Simulation summary

compound	space group	theory	bare plasma frequency ωpl [eV]	r.m.s. Fermi speed [×10⁵ m/s]	figure of merit ρ0λ [×10⁻¹⁶ Ω m²]	ωp,min [eV]	ωp,max [eV]	ρ0λ along the best axis [×10⁻¹⁶ Ω m²]
tetragonal InCuZr₂	I4/mmm	r2SCAN meta-GGA	2.63	2.50	19.5	2.52	2.84	16.2